First-principles data

Compound; Case; Method; Remark; Initial-state adsorption energy Ead (negative for binding) [eV]; Reaction energy ΔEr (product relative to isolated reactants) [eV]
a-SiO2 with 4.1 F atoms/nm²; "etch step (*O)2SiF2 + CF2(g) → (*O)SiF2-CF2-*O (CF2 inserting into the Si-O back bond; once the site has reacted with 1 HF), at a site with one Si that starts bonded to F at 1.56, F at 1.57, O at 1.60 and O at 1.60 Å, whose 1.60 Å bond breaks, 1.45 nm² cell"; HSE06-D3(BJ)//r2SCAN+rVV10 with a CCSD(T) cluster correction; "not checked against measurements; one patch of a glass that a learned potential made; one site of one small amorphous model; the surface is metastable, as it has a lower form"; -0.22; -0.51